At the r²SCAN level, Ag2Au5Zn (I4/mmm) shows a CIELAB lightness of 91, a CIELAB a* of -2, a b* (CIELAB color) of 31 and a chroma C* of 31.

According to r²SCAN, YScAs (yttrium scandium arsenide) (#139) has a CIELAB lightness of 64, a CIELAB a* of 7, a b* (CIELAB color) of -1 and a chroma C* of 7.

According to r²SCAN, CaNiZn intermetallic (#194) has a CIELAB lightness of 82, a CIELAB a* of 1, a b* (CIELAB color) of 1 and a chroma C* of 1.

According to r2SCAN+rVV10, CaLa2YSb4 (calcium lanthanum yttrium antimonide) (#10) has a CIELAB lightness of 61, a CIELAB a* of 3, a b* (CIELAB color) of -2 and a chroma C* of 4.